Calculated properties

r2SCAN+rVV10 run on Si(100)-(2×1):H with one H bonded to each Si of every dimer, band of the bend of CH bonded to two C and Hf (mixed with the C-C stretch of CH bonded to two C and Hf; the highest in wavenumber of 6 such; 2 modes per cell) at the reacting site after the step Si-H* + HfCp(NMe2)3 → Si-Hf(C5H5)(NMe2)2* + HNMe2, supercell cross-section 1.2 nm² (remark: the product may have lower forms) finished: harmonic wavenumber (intensity-weighted mean) = 1463 cm-1, harmonic wavenumber with D in place of H = 1350 cm-1